First-principles data

r2SCAN predicts that cubic Al$_{3}$Sc (scandium trialuminide) (Pm$\bar{3}$m, No. 221) (L1_2 structure, at 2 GPa hydrostatic tension, uniaxial tension along [100], other stresses relaxed, stress and strain measured from the hydrostatically stretched state) (remark: past the first instability in r2SCAN) has a d(Al–Al) (most elongated Al–Al bond, tensile strain ε = 27.5%) of 3.296 Å, a d(Al–Al) (most elongated Al–Al bond, tensile strain ε = 30%) of 3.335 Å, a d(Al–Al) (most elongated Al–Al bond, tensile strain ε = 32.5%) of 3.374 Å and a d(Al–Al) (most elongated Al–Al bond, tensile strain ε = 35%) of 3.413 Å. r2SCAN predicts that cubic PtAl$_{2}$ (platinum dialuminide) (Fm$\bar{3}$m, No. 225) (CaF2-type, tensile loading along [100] at a fixed hydrostatic tensile stress of 2 GPa, remaining stresses relaxed, σ and ε referenced to the hydrostatic state) (remark: past the first instability in r2SCAN) has a d(Al–Al) (most elongated Al–Al bond, tensile strain ε = 40%) of 4.149 Å, a d(Al–Al) (most elongated Al–Al bond, tensile strain ε = 42.5%) of 4.223 Å, a d(Al–Al) (most elongated Al–Al bond, tensile strain ε = 45%) of 4.297 Å, a d(Al–Al) (most elongated Al–Al bond, tensile strain ε = 47.5%) of 4.372 Å, a d(Al–Al) (most elongated Al–Al bond, tensile strain ε = 50%) of 4.446 Å and a d(Al–Al) (most elongated Al–Al bond, tensile strain ε = 52.5%) of 4.520 Å.